Simulation summary

compound, space group, method, mass density [g/cm^3], mean nearest-neighbor separation [angstrom], a [angstrom], length of lattice vector b [angstrom], c lattice constant [angstrom], β angle of the conventional unit cell [°]
Sn5PbO8 (tin lead oxide), "P2/m, No. 10", r2SCAN, 6.557, 2.144, 7.438, 3.311, 9.551, 90.57